Compound	Theory	Remark	Reaction energy (each species adsorbed separately) [eV]
H loss from SiH₃N(C(CH₃)(NCH₃))(CH₃)* to give SiH₂N(C(CH₃)(NCH₃))(CH₃)* + H* on the Co/Si-terminated (110) facet of CoSi₂	rev-vdW-DF2	not checked against measurements	-1.42